Calculated properties

non-crystalline Si₃N₄ with surface concentrations [NH₂] = 4.3 nm⁻² and [NH] = 4.3 nm⁻², etch step (*N)2(*NH)SiF + HF(g) → (*N)(*NH)SiF2 + *NH (HF breaking the Si-N back bond (to *N), with a neighbouring group of the surface as the proton's relay), Si site with initial bond lengths Si-F 1.61 Å and Si-N 1.70, 1.78, 1.82 Å, breaking the 1.82 Å bond, 1.16 nm² cell by RPBE//r²SCAN+rVV10 (remark: r2SCAN+rVV10 missed its lab check on barriers; its edge-sharing tetrahedra may be unusually reactive; one patch of a glass that a learned potential made; one site of one small amorphous model; the surface is metastable, as it has a lower form) → activation barrier (from an intermediate) 1.09 eV, transition-state energy (relative to the separated reactants) 0.64 eV, reverse barrier 2.32 eV
H-Si(111) surface with each top Si atom singly terminated, etch step (*Si)GeH2Cl + H2O(g) → *SiH + GeH2Cl(OH)(g) (H2O breaking the last Ge-Si back bond), supercell cross-section 1.15 nm² by RPBE//r²SCAN+rVV10 (remark: r2SCAN+rVV10 missed its lab check on barriers; a lower path may exist) → activation barrier (from the adsorbed state) 1.76 eV, transition-state energy (relative to the separated reactants) 1.72 eV, reverse barrier (from the adsorbed products) 1.64 eV
amorphous SiO2 with 4.1 OH per nm², reaction O-H* + O-WCl5* → (O)2WCl4* + HCl (later ligand exchange; following O-H* + WCl6 → O-WCl5* + HCl; the grafted W is bonded to one O of the surface), 1.45 nm² cell by rev-vdW-DF2//r²SCAN+rVV10 (remark: r2SCAN+rVV10 missed its lab check on barriers; may be largely strain; one patch of a glass that a learned potential made) → activation barrier 1.75 eV, reverse barrier (from the adsorbed products) 1.26 eV
Ge(100)-(2×1), with one I on each dimer atom, etch step (*Ge)2(*GeI)GeI + H2O(g) + H2O(g) → (*Ge)2(*GeI)Ge(OH) + HI(g) + H2O(g) (H2O replacing I, with a second H2O as the proton's relay), 1.28 nm² cell by HSE06-D3(BJ)//r²SCAN+rVV10 with a CCSD(T) cluster correction (remark: r2SCAN+rVV10 missed its lab check on barriers; the saddle covers only part of the step) → activation barrier (from the adsorbed state) 1.17 eV, transition-state energy (relative to the separated reactants) 0.65 eV, reverse barrier (from an intermediate) 0.59 eV, overall barrier (largest rise from any state to a later one, desorption included) 1.37 eV
InN(0001) with H background coverage around the reaction site, reaction SiH3* + H* → SiH4(g) (recombinative desorption) at two neighbouring top atoms (In-SiH3 and In-H), three out of four top-layer atoms carry H, 1.30 nm² simulation cell by r²SCAN+rVV10 (remark: this method missed its lab check on barriers; its electronic state is in doubt) → activation barrier 1.12 eV, reverse barrier (from the adsorbed products) 0.46 eV
4H-SiC(0001) with a monolayer of H (one on each outermost Si atom), etch step (*C)3Si(OH) + H2O(g) → (*C)2Si(OH)2 + *CH (H2O breaking the Si-C back bond), supercell cross-section 0.98 nm² by HSE06-D3(BJ)//r²SCAN+rVV10 (remark: r2SCAN+rVV10 missed its lab check on barriers; on the hexagonally stacked one of this polytype's two terraces) → activation barrier (from the adsorbed state) 3.11 eV, transition-state energy (relative to the separated reactants) 2.75 eV, reverse barrier 1.31 eV
Ge(001)-(2×1) with all other surface sites capped by H, reaction Cl* + H* → HCl(g) (recombinative desorption) at neighbouring atoms of two dimers in one row (Ge-Cl and Si-H), periodic surface cell, 2.56 nm² by rev-vdW-DF2//r²SCAN+rVV10 (remark: r2SCAN+rVV10 missed its lab check on barriers; no saddle was found) → activation barrier 2.29 eV
otherwise clean InAs(110), reaction PH3(g) + Cl* → PH2* + HCl(g) (exchange with a surface group; the molecule's H atom bonds to the surface group's Cl atom, and the rest of the molecule stays on the surface) at a surface In atom, a neighbouring As bears H, 1.57 nm² cell by RPBE//r²SCAN+rVV10 (remark: not checked against measurements; no saddle was found; the barrier may be largely the molecule's release from another site) → activation barrier (from the adsorbed state) 1.26 eV